Crystal & Functional & Remark & Energy relative to an adatom on the pristine sheet (at its deepest site) [eV] \\
\hline
one Re atom on free-standing graphene with a four-atom hole (one C and its three neighbours) & HSE06+rVV10 on r²SCAN+rVV10 geometries & the same calculation in r2SCAN+rVV10 missed its lab check & -6.37 \\